{"formula": "a shorted capacitor of wurtzite Al0.67Sc0.33N (0001) between Mo(110) electrodes", "case": "8 cation planes thick, ordered alloy with zigzag chains of the rarer cation, at -2% biaxial strain, bcc Mo strained to fit the film, abrupt single-domain model", "xc": "TASK on r2SCAN+rVV10 geometries", "remark": "the same calculation in HSE06 missed its lab check; the electrode is strained by up to 6.3%", "electron SBH at the interface on the tail side of the polarization vector [eV]": 1.45, "electron barrier height for polarization directed toward the interface [eV]": 2.14, "depth of the valence-band maximum below the electrode Fermi level (P away from the interface) [eV]": 2.82, "p-type Schottky barrier with polarisation pointing towards the interface [eV]": 2.13}
{"formula": "orthorhombic (Pca2_1) Hf0.5Zr0.5O2(001) ferroelectric capacitor with Ti-terminated TiN(111) electrodes at zero bias", "case": "ordered-alloy film 8 cation planes thick, rock-salt TiN strained to match it, abrupt single-domain model, polarization from the cubic fluorite reference, top interface with Al taking the metal sites of the electrode's first plane, P pointing toward the top interface", "xc": "r2SCAN+rVV10", "remark": "not checked against measurements; electrons in the film probably pin an interface's barrier; the film became distorted at an interface; the reference film became distorted at an interface", "n-type barrier-height shift at the top interface compared with the unmodified one [eV]": -0.12}
{"formula": "(01-12) InF3 surface", "case": "reaction In(OiPr)3* → In vacancy + In(OiPr)3(g) at a top In atom (originally bonded to 6 F), surface unit cell of 1.17 nm²", "xc": "r2SCAN+rVV10", "remark": "not checked against measurements; a state may be metastable", "E_des of the etch product [eV]": 5.09}
{"formula": "Ti-doped Σ9 (114)[1-10] symmetric tilt grain boundary in bcc W", "case": "substitutional at W site, 4.69 solute atoms/nm²", "xc": "r2SCAN + Landauer transport", "remark": "this method missed its lab check on pure metals' clean boundaries; may not be converged", "solute-induced increase in specific grain boundary resistance [fΩ m²]": 0.020, "specific resistance (resistance × area) [fΩ m²]": 1.34, "electron reflection coefficient R (mean) [%]": 53.9, "Landauer conductance per unit cross-sectional area [×10¹⁵ S/m²]": 0.4009}
{"formula": "a-In–Ga–Zn–O with cation ratio In:Ga:Zn = 3:1:2", "case": "O atom (bonded to 1 In, 1 Ga and 1 Zn; 2.63 Å from the defect) at two interstitial H from a split H2 (charge 0; as one H on metal and a hydroxyl; the metals nearest to either H are Zn at 1.6 Å, Zn at 1.9 Å, Ga at 2.3 Å, Zn at 2.5 Å and In at 2.7 Å)", "xc": "LAK on r2SCAN geometries", "remark": "such values missed their lab check; a learned potential made the glass; includes a lasting rearrangement of the glass", "electric quadrupole coupling constant C_Q of the O-17 nucleus [MHz]": 4.31}
{"formula": "monoclinic ZrO2", "sg": "P21/c", "case": "Cl on O's site next to Ga on Zr's site, charge -2, on the O site with 3 Zr at 2.05 to 2.16 Å, atom: Zr with 6 O at 2.10 to 2.30 Å, 1 Ga at 2.87 Å and 1 Cl at 2.88 Å, 2.1 Å from the defect", "xc": "PBEsol ΔSCF on r2SCAN geometries", "remark": "such values missed their lab check, which had only other elements", "Zr 3d core-level shift (CLS) referenced to the ideal bulk crystal [eV]": -0.58}
{"formula": "(11-20)-oriented 180° wall in LiNbO3 (R3c)", "case": "180° Y wall under -3% basal-plane biaxial strain", "xc": "DFT (PBEsol)", "remark": "not checked against measurements", "wall energy [mJ/m²]": 162.9, "domain-wall migration barrier per unit area [mJ/m²]": 51.6, "polarisation difference between the two domains separated by the wall [μC/cm2]": 174.4}
{"formula": "gas-phase dissociation PdCpH → PdCp + H", "xc": "PBE0-D3(BJ)//ωB97X-D3(BJ)", "remark": "not checked against measurements; a structure keeps a stray imaginary mode", "bond dissociation energy at 0 K [eV]": 2.38}
{"formula": "amorphous In-Ga-Zn oxide (In:Ga:Zn = 2:1:1)", "case": "In atom (bonded to 6 O; 3.14 Å from the defect) at interstitial H (charge -1; as a hydroxyl; nearest metals Zn at 2.6 Å, In at 2.7 Å, In at 3.0 Å, In at 3.1 Å and In at 3.1 Å)", "xc": "DFT (r2SCAN)", "remark": "such values missed their lab check, which had only other elements; a learned potential made the glass; metals trap two of the electrons, and in HSE06 such forms are almost never as stable as charge +1; includes a lasting rearrangement of the glass; the sign means little, as η is near 1", "¹¹⁵In quadrupole coupling C_Q (eQV_zz/h) [MHz]": 136, "asymmetry ηQ of the quadrupole coupling tensor": 0.94}
{"formula": "gaseous In(CH3C(O)O)(CH3)2", "xc": "ωB97X-D3(BJ)", "permanent dipole moment [D]": 0.48}
{"formula": "a-SrTiO3", "case": "reaction Ti-O + HCl → Ti-Cl + H-O of one molecule with one Ti-O bond, at one 1.83 Å bond picked as typical, with the attacked Ti bonded to 5 O, and the leaving O to 2 Ti and 2 Sr at angles of 90°, 94° and 129° to the bond, before the molecule comes", "xc": "r2SCAN+rVV10", "remark": "a learned potential made the glass", "Bader charge on the attacked Ti atom [e]": 2.18, "AIM charge on the departing oxygen atom [e]": -1.27}
{"formula": "Ti substituting for Ru in amorphous Ru50Zr50", "case": "averaged over sites", "xc": "RPBE on r2SCAN geometries", "remark": "not checked against measurements; a learned potential made the glass; sites were chosen for an easy hop of the host's atom", "migration barrier into a neighboring Ru vacancy [eV]": 1.33}
{"formula": "S vacancy near the interface of amorphous HfO2 on monolayer WS2", "case": "1.5 Å into the monolayer WS2 from interface 2, total charge +1, reaction: H in the S vacancy → the vacancy + H on a nearby anion", "xc": "r2SCAN+rVV10 + transition-state theory with a kT/h prefactor", "remark": "one path at one site in one model; not checked against measurements", "log10 kf (kf in s⁻¹, ZPE-corrected) at 125 °C": -10.7, "log10 kf (kf in s⁻¹, ZPE-corrected) at 400 °C": -0.8}
{"formula": "monoclinic HfO2(001) on amorphous SiO2", "case": "O atom (bonded to 4 Hf at 1.95 to 2.36 Å; 3.0 Å from the defect's centre; 2.7 Å into the monoclinic HfO2 from the interface) at an O vacancy (charge +2; 3.5 Å into the monoclinic HfO2 from the interface) in a stack", "xc": "PBEsol ΔSCF on HSE06 geometries", "remark": "atoms' shifts narrowly missed their lab check; one small model of the interface; atoms move off their sites; the defect has rebonded away from its first site", "O 1s core-level shift relative to the same atom in the defect-free structure [eV]": 1.22, "O 1s binding-energy shift excluding final-state screening, vs. the same atom with no defect [eV]": 1.23, "final-state term of ΔEB(O 1s) relative to the same atom in the defect-free model [eV]": -0.01}
{"formula": "β-Si3N4(0001) (NH2: 6.0 nm⁻², NH: 6.0 nm⁻²)", "case": "band of the symmetric N-H stretch of weakly hydrogen-bonded NH2 bonded to Si (5 modes per cell) at the reacting site before the step N-MoF5* + NH3 → N-MoF4(NH2)* + HF (earlier: MoF6 binds at N-H and loses F as HF; one surface proton had also moved), 1.5 nm² supercell", "xc": "DFT (PBEsol)", "remark": "not checked against measurements; rough, from few k-points", "IR band intensity per simulation cell (sum over both field directions parallel to the surface) [km/mol]": 460}
{"formula": "pristine (10-10) facet of hexagonal wurtzite ZnO", "case": "etch step CH2F2(g) → CH2F (on 1 O and 1 Zn) + F (on 1 Zn), with the surface's Zn-O formed, and Zn-O parted (CH2F2 breaking its C-F bond), 1.34 nm² supercell", "xc": "HSE06-D3(BJ)//r2SCAN+rVV10", "computed E_gap (thin slab, incl. surface states, before reaction) [eV]": 2.51, "highest occupied level of the slab relative to the vacuum level before reaction [eV]": -6.72, "position of the slab's lowest empty level prior to reaction, with the vacuum level set to zero [eV]": -4.21, "computed HOMO–LUMO gap of the thin slab at the transition state, including surface states [eV]": 2.53, "computed electronic gap of the thin slab model with surface-bound products, counting surface states [eV]": 2.56}
{"formula": "Ge(100)-(2×1), with one H on each dimer atom, after replacing 1.6 H per nm² by Br", "case": "reaction H(surface) + 1/2 Br2(g) → Br(surface) + 1/2 H2(g), 1.28 nm² cell", "xc": "r2SCAN+rVV10", "remark": "this method missed its lab check on metals", "mean ΔE_rxn from zero up to this coverage [eV]": -1.41}
{"formula": "amorphous In-Ga-O with In:Ga = 1:5", "case": "Ga atom (bonded to 4 O at 1.81 to 1.89 Å), defect-free quenched configuration #6", "xc": "HSE06 on r2SCAN geometries", "remark": "such values missed their lab check; a learned potential made the glass", "NQCC C_Q for Ga-71 [MHz]": -16.3}
{"formula": "pristine Cu2O (111) facet", "case": "Si atom (in H8NSi3; bonded to 3 H and N, and to Cu of the surface) of reacted trisilylamine (split into H8NSi3 (on Cu and O) and H (on Cu)), areal coverage of 0.81 per square nanometer", "xc": "HSE06 ΔSCF on r2SCAN+rVV10 geometries", "remark": "its lab check passed, but had no case like this; another termination may be more stable; the surface is metastable, as it has a lower form; other products may be lower", "EB(Si 2p3/2) (adsorbate-free surface E_vac = 0, calibrated to one experimental line) [eV]": 106.84}
{"formula": "alpha-aluminum oxide", "case": "Ga–Mg defect pair (GaAl–MgAl), charge +2, spin 3/2, about C1 symmetry, nucleus: O with 3 Al at 1.90 to 1.99 Å, 2.69 Å from the atom with the most spin, the higher in isotropic coupling's size of 2 such", "xc": "PBEsol on HSE06 geometries", "¹⁷O A_iso [MHz]": -9.57, "axial component of the ¹⁷O hyperfine tensor, (A∥ − A_iso)/2 [MHz]": -29.2, "eQV_zz/h at the ¹⁷O nucleus [MHz]": -7.97, "spin density integrated over the atom's Voronoi cell [electrons]": 0.620}
{"formula": "polar orthorhombic (Pca21) HfO2 with Lu on 6.25% of the cation sites and compensating vacancies on 1.56% of the O sites", "case": "(001) film at -2% biaxial strain, one quasi-random Hf30Lu2O63 cell, single domain, axis 1 the long one and 3 along the polarization as counted from fluorite", "xc": "DFT (r2SCAN)", "remark": "not checked against measurements", "C44 [GPa]": 94, "C55 [GPa]": 95, "C66 [GPa]": 140}
{"formula": "CH3OH* on Ru(0001) with C5H5 preadsorbed at 1.3 nm⁻²", "case": "1.59 nm² surface supercell", "xc": "rev-vdW-DF2", "remark": "this method missed its lab check on clean surfaces", "E_ads (negative if bound) [eV]": -0.68}
{"formula": "a-In–Ga–Zn–O with cation ratio In:Ga:Zn = 2:1:3", "case": "O atom (bonded to 1 In and 2 Ga; 2.82 Å from the defect) at an O vacancy (charge +2; the missing O was bonded to 1 Ga and 3 Zn; nearest metals Zn at 2.3 Å, Zn at 2.4 Å, Zn at 2.6 Å, Ga at 3.0 Å and Zn at 3.4 Å)", "xc": "HSE06 on r2SCAN geometries", "remark": "such values missed their lab check; a learned potential made the glass", "electric quadrupole coupling constant C_Q of the O-17 nucleus [MHz]": 5.36}
{"formula": "SiO2/Si(001) stack", "case": "O atom (bonded to 2 Si at 1.63 Å with an angle of 128°; 1.5 Å from the defect's centre; 1.8 Å into the amorphous SiO2 from the interface) at a regular Si-Si bond with added 2 F (charge 0; 1.1 Å into the amorphous SiO2 from the interface) in a stack", "xc": "HSE06 ΔSCF", "remark": "atoms' shifts narrowly missed their lab check; one small model of the interface; atoms move off their sites", "O 1s core-level shift relative to the same atom in the defect-free structure [eV]": 0.17}
{"formula": "clean GaAs(001)-c(4×4)β", "case": "neutral Se atom on As's site, 1.28 nm² cell", "xc": "HSE06-D3(BJ)//r2SCAN+rVV10", "remark": "r2SCAN+rVV10 missed its lab check; may include the trapping of the dopant's carrier", "surface segregation energy relative to the eighth atomic layer (negative when favoured) [eV]": -0.12, "segregation energy E(L4) − E(L8) [eV]": -0.56, "E_seg(8→6) (negative = favourable) [eV]": -0.17}
{"formula": "missing nitrogen atom with 2 added hydrogen atoms near the Si(001)/Si3N4 interface", "case": "2.1 Å into the a-Si3N4 from interface 1", "xc": "hybrid DFT (HSE06)", "remark": "one site in one model; one charge is only metastable; the passivant doesn't stay bonded at the defect; the defect moves or rebonds away from this site; this method missed its lab check", "+3/+2 trap level above the silicon valence band edge [eV]": 1.48}
{"formula": "a-La2Si2O7", "case": "reaction La-O + H2 → La-H + H-O of one molecule with one La-O bond, for one 2.43 Å La–O linkage taken as typical, its attacked La having 8 bonds to O and its outgoing O having 1 to Si and 2 to La, at 108° and 157° to the linkage", "xc": "transition-state theory on r2SCAN+rVV10", "remark": "not checked against measurements; a learned potential made the glass; other bonds change too; may be several orders of magnitude too high; the search is unsure in glasses with a metal; includes the molecule's move from another atom, where it may react more easily; rough, as the saddle's unstable mode wasn't resolved; the attacked bond doesn't fully break; no tunnelling or back reaction", "log10 rate coefficient (s⁻¹, molecule already at the bond, 25 °C)": -13.2}
{"formula": "C_O with an additional H near the a-SiO2/a-InGaZnO4 interface, model 2", "case": "3.7 Å into the a-InGaZnO4 from interface 1", "xc": "HISS", "remark": "one site in one model; includes a wider rearrangement of the stack; an unsure charge correction; not checked against measurements", "binding energy Eb referenced to an isolated H atom, positive for a bound state, for the Fermi level at the conduction band minimum of amorphous InGaZnO4 [eV]": 4.95}
{"formula": "cubic cadmium telluride", "case": "Re atom occupying a Cd lattice site (ReCd)", "xc": "DD-RSH-CAM", "ZPL for capture of a valence-band hole (initial charge state 0) [eV]": 0.74, "relaxation energy E_rel (hole capture, initial charge 0) [eV]": 0.28, "classical barrier for nonradiative hole capture in charge state 0 [eV]": 0.20, "luminescence band maximum for radiative capture of a hole by the defect with charge 0 [eV]": 0.47}
{"formula": "SiCl3I on the Ni/Si-terminated NiSi(010) surface (b < a < c setting)", "xc": "r2SCAN+rVV10//rev-vdW-DF2", "remark": "the same calculation in rev-vdW-DF2 missed its lab check", "E_ads (negative if bound) [eV]": -0.68, "formation energy ΔEf with respect to gaseous HCl, SiH4, HI and H2 [eV]": -3.82}
{"formula": "elementary step Al(C2H5)Cl* + * → AlCl* + C2H5* on Al-terminated NiAl(100)", "xc": "harmonic transition-state theory on RPBE//rev-vdW-DF2", "log10 of the forward rate constant in s⁻¹ at 200 °C": 7.6, "log10 of the forward rate constant in s⁻¹ at 300 °C": 8.5, "log10 of the forward rate constant in s⁻¹ at 400 °C": 9.0, "log10 kb (s⁻¹ per site, unit coverages) at 300 °C": 3.2}
{"formula": "CaF2", "sg": "Fm-3m", "case": "Y on Ca's site next to a vacancy of Ca, charge -1, atom: Y with 8 F at 2.18 to 2.32 Å, part of the defect", "xc": "DFT (r2SCAN)", "ground-state Bader charge of Y [e]": 2.40}